HSE06 gives a F dopant on an O site neighboring a F dopant on an O site in alpha-quartz silica (charge +1, spin 1/2, about C1 symmetry, nucleus: Si with 3 O at 1.59 to 1.60 Å, with the most spin) (remark: this charge is never the stable one; the isotropic part lacks core polarization) a principal ²⁹Si hyperfine value (smallest in size) of -480 MHz, a principal ²⁹Si hyperfine value (middle in size) of -482 MHz and a principal ²⁹Si hyperfine value (largest in size) of -589 MHz. HSE06 predicts that an O interstitial defect neighboring a P dopant on a Si site in 4H-silicon carbide (P6₃mc, no. 186) (4H polytype, charge 0, spin 1/2, on the hexagonal site of Si, about Cs symmetry, nucleus: Si with 4 C at 1.84 to 1.88 Å, 2.75 Å from the atom with the most spin) (remark: this charge is never the stable one; the isotropic part lacks core polarization) has a principal ²⁹Si hyperfine value (smallest in size) of -17.7 MHz, a principal ²⁹Si hyperfine value (middle in size) of -18.0 MHz and a principal ²⁹Si hyperfine value (largest in size) of -19.5 MHz. HSE06 predicts that a substitutional Ag dopant in diamond cubic silicon (Fd3̄m, no. 227) (charge -2, spin 1/2, about C1 symmetry, nucleus: Si with 3 Si at 2.32 to 2.36 Å and 1 Ag at 2.44 Å, with the most spin) (remark: the isotropic part lacks core polarization) has a principal ²⁹Si hyperfine value (smallest in size) of -173 MHz, a principal ²⁹Si hyperfine value (middle in size) of -174 MHz and a principal ²⁹Si hyperfine value (largest in size) of -266 MHz. HSE06 gives an O interstitial defect neighboring a vacant Si site in beta-silicon nitride (charge +3, spin 1/2, about C1 symmetry, nucleus: Si with 4 N at 1.72 to 1.83 Å, 2.74 Å from the atom with the most spin) (remark: the isotropic part lacks core polarization) a principal ²⁹Si hyperfine value (smallest in size) of -16.6 MHz, a principal ²⁹Si hyperfine value (middle in size) of -16.9 MHz and a principal ²⁹Si hyperfine value (largest in size) of -25.1 MHz.